Computed values

According to PET-OMAD-S (machine-learned potential), Ge4 Si3 Sn1 (space group Amm2) (-2% (010) biaxial strain) has a cell volume per atom of 22 Å³/atom.